Simulation summary

We ran LDA on W₂VS₃Se₃ (Cm) and found that its mean density of states in a window of roughly ±0.2 eV centred on EF is 0.393 states/eV per atom. We ran OFR2 on Sc₂NAs (R3̄m) and found that its mean density of states in a window of roughly ±0.2 eV centred on EF is 0.265 states/eV per atom and its ⟨vF⟩ is 5.436 10⁵ m/s. When Hf₆Al₂O (P3̄m1) is calculated with WC, the mean density of states in a window of roughly ±0.2 eV centred on EF is 0.937 states/eV per atom. When Mo3Al4 (I4/mmm) is calculated with GGA-PBEsol, the mean density of states in a window of roughly ±0.2 eV centred on EF is 0.678 states/eV per atom, the Voigt–Reuss–Hill shear modulus is 72.10 GPa, the aggregate Young's modulus Y (VRH) is 188.4 GPa, the elastic modulus C11 is 210.3 GPa, the elastic modulus C12 is 161.4 GPa and the elastic modulus C13 is 118.5 GPa. We ran LDA on TaNbReS₆ (Cm) and found that its mean density of states in a window of roughly ±0.2 eV centred on EF is 0.318 states/eV per atom. We ran GGA-PBEsol on UCo2Ni2Sn (Imm2) (+3.6% biaxial strain in the (100) plane) (remark: doubtful: the average over energy may be far from the value at the Fermi level itself, and can even change the other way) and found that its mean density of states in a window of roughly ±0.2 eV centred on EF is 1.240 states/eV per atom. We ran r²SCAN on CoCu₃Ni₄ (P4/mmm) (using the CoPt₃Ni₄ cell parameters) and found that its mean density of states in a window of roughly ±0.2 eV centred on EF is 0.984 states/eV per atom, its spin polarization around the Fermi energy is -65.65 % and its max. atomic spin moment ms is 2.121 Bohr magnetons. We ran r²SCAN-L on V5CoGe2 (P-4m2) and found that its mean density of states in a window of roughly ±0.2 eV centred on EF is 0.801 states/eV per atom. When rock-salt CdO ((001) in-plane biaxial strain of -1%) is calculated with LDA, the mean density of states in a window of roughly ±0.2 eV centred on EF is 0.181 states/eV per atom, the ⟨vF⟩ is 2.358 10⁵ m/s, the E(ε) − E(0) is 1.938 meV atom⁻¹ and the average in-plane stress (tensile positive) is -2.531 GPa. When NbWSe₄ (Pm) is calculated with GFN1-xTB (tight binding), the mean density of states in a window of roughly ±0.2 eV centred on EF is 0.664 states/eV per atom, the Voigt–Reuss–Hill shear modulus is 29.62 GPa, the aggregate Young's modulus Y (VRH) is 76.78 GPa and the Poisson's ratio from the Hill-averaged bulk and shear moduli is 0.296. When PtTi₄Al₅ (P4/m) (under uniaxial strain of +2.4% in the [001] direction) is calculated with HSE, the mean density of states in a window of roughly ±0.2 eV centred on EF is 0.354 states/eV per atom. We ran HSE12 on InBi (P4/nmm) (under biaxial strain of +2.4% in the (110) plane, other dimensions fixed) (remark: doubtful: the k-mesh, or the interpolation on it, may be too coarse) and found that its mean density of states in a window of roughly ±0.2 eV centred on EF is 0.111 states/eV per atom.